Simulation summary

tetragonal LaMg4Si3 (#123) by PET-OMAD-S (machine-learned potential) -> bulk modulus B 60 GPa
hexagonal AlVN2H (#187) by PET-OMat-S (machine-learned potential) -> bulk modulus B 189 GPa
MgCu2GeTe4 (I-4) by PET-OMat-S (machine-learned potential) -> bulk modulus B 45 GPa
Au4In7Bi (Amm2) by RPBE -> bulk modulus B 49 GPa